Simulation summary

CdMn4S5 (space group I4/m)
functional: r2SCAN meta-GGA
largest local moment: 4.32 μB
μ_0M_s: 0.00 T
energy change from FM to the most stable non-FM ordering: -87 meV per magnetic atom

Cs4BiZnInTe3 (space group Pma2), temperature: 300
functional: Boltzmann equation in r2SCAN
lattice thermal conductivity (κ_xx + κ_yy + κ_zz)/3 at room temperature in r2SCAN: 0.40 W m-1 K-1
smallest eigenvalue of the κ_L tensor at room temperature (r2SCAN-BTE): 0.24 W m-1 K-1
ratio of maximum to minimum directional lattice thermal conductivity at room temperature from the Boltzmann transport equation with the r2SCAN functional: 2.80
r2SCAN BTE mode-averaged phonon linewidth normalized by frequency at room temperature: 4.36 %
off-diagonal share of the lattice thermal conductivity at room temperature from r2SCAN Boltzmann transport: 19.77 %

Bi7Te10I (space group P3m1)
functional: rev-vdW-DF2
ρ_calc: 7.46 g/cm3
energy relative to competing phases: -2 meV/atom

TaRe2Al (space group Fm-3m)
functional: r2SCAN meta-GGA
formation energy from the elements: -0.29 eV atom⁻¹

BaSr3In6Ga2Ge15 (21-31) surface (space group R3)
functional: r2SCAN meta-GGA
remark: perhaps lowered by a distortion
E_surf: 0.71 J/m^2

Ag6NiGe2O6 (space group P-31m)
functional: r2SCAN meta-GGA
reflectance contrast between polarisations at 633 nm: 50 points
average interband ε_2 from 800 to 2500 nm: 0.1
average C_abs/V of a small sphere in water (λ = 700–1350 nm): 7.8 μm² per μm³
average C_abs/V of a small sphere in water (λ = 400–700 nm): 30.6 μm² per μm³

Ta2O3Cl3 (space group Amm2), gap: G0W0, wavelength: 428, thickness: 500
functional: r2SCAN with independent particles and G0W0's gap
α(428 nm): 0.49 per μm
photovoltaic efficiency limit for an absorber thickness of 500 nm: 3.6 %
IPA optical dielectric constant: 3.52

ZrTaONS2 (space group P21)
functional: r2SCAN meta-GGA
ρ_calc: 6.77 g/cm3
energy relative to competing phases: 74 meV/atom
cohesive energy E_c: 6.47 eV atom⁻¹

TiGeO4 (space group Cmmm), temperature: 300
functional: Boltzmann equation in the hybrid HSE06
direction-averaged lattice thermal conductivity κ_lat at room temperature from the HSE06 phonon BTE: 18.65 W m-1 K-1
phonon thermal conductivity κ_ph at room temperature in the direction of poorest heat conduction, calculated with HSE06: 13.6 W m-1 K-1
κ_L anisotropy (max/min) at room temperature from the HSE06 phonon BTE: 1.99
HSE06-BTE average phonon linewidth normalized by frequency at room temperature: 2.46 %
wave-like tunneling fraction of κ_L at room temperature from the Boltzmann transport equation with HSE06: 2.67 %

Ni7GeO12 (space group P1)
functional: r2SCAN+DMFT at 600 K with no U on the anions, paramagnetic, at long wavelengths
DMFT refractive index n in the long-wavelength limit: 3.74

Ca6GaN5 (space group C2), temperature: 300
functional: Boltzmann equation in PET-MAD, on a structure that the potential relaxed and DFT didn't
isotropic average of the lattice thermal conductivity κ_l at room temperature from MLP-based BTE calculations: 2.98 W m-1 K-1
lattice thermal conductivity along the most conductive direction at room temperature from the Boltzmann transport equation with a machine-learned potential: 3.94 W m-1 K-1
min. principal κ_L (300 K, BTE, MLIP): 2.08 W m-1 K-1
κ_L,max/κ_L,min at room temperature (MLIP, BTE): 1.89
average lattice thermal conductivity without isotope scattering at room temperature from the Boltzmann transport equation with a machine-learned interatomic potential: 2.99 W m-1 K-1
mean relative phonon linewidth at room temperature (BTE, machine-learning potential): 4.38 %

InTe (space group P63/mmc), carriers: holes
functional: PBEsol, with HSE06's band energies
percentage of hole resistivity due to acoustic phonon scattering (rounded to the nearest 5%): 10 %
valence-band DOS mass m*_DOS based on HSE06 band energies: 0.37 m₀

Ta5W2Mo2B2 (space group Cmmm), spin-orbit: if heavy
functional: Ziman's formula (on r2SCAN's electron-phonon coupling, with PBEsol's spin-orbit correction)
temperature coefficient of the phonon-limited resistivity at room temperature (r2SCAN, with any spin-orbit correction): 0.378 % per K

Ti4Rh3 (space group R-3)
functional: r2SCAN meta-GGA
formation energy from the elements: -0.71 eV atom⁻¹

LiLa2Mg16 (space group R3m)
functional: isotropic Eliashberg theory in r2SCAN
r2SCAN-based critical temperature within the isotropic Migdal–Eliashberg formalism: 0.0 K

w-BN, carriers: holes
functional: a thermal average over PBEsol's bands (fitted to HSE06's, with spin-orbit coupling)
hole transport effective mass m*_σ from HSE06 bands: 0.917 m₀